Computed values

Calculations on GeNF in Cmc21 with r²SCAN and r²SCAN+rVV10 yield a high-frequency relative permittivity of 3.37, an ionic dielectric constant ε_ion of 3.43, a refractive index of 1.84, a Δn of 0.284, a normal-incidence reflectivity from ε_∞ of 0.087 and an electronic polarizability of 4.00 Å³ per formula unit.